## Bi5SbSe4Te5 (No. 8)
GFN1-xTB (tight binding) results
Voigt–Reuss–Hill shear modulus: 9.39 GPa
modulus of elasticity (Hill average): 26.07 GPa

## Ga7Sb6As (No. 160)
PET-OMAD-S (machine-learned potential) results
Voigt–Reuss–Hill shear modulus: 27.08 GPa
modulus of elasticity (Hill average): 68.80 GPa
second-order elastic constant C11: 91.18 GPa
second-order elastic constant C12: 31.79 GPa
second-order elastic constant C13: 26.23 GPa
second-order elastic constant C33: 98.64 GPa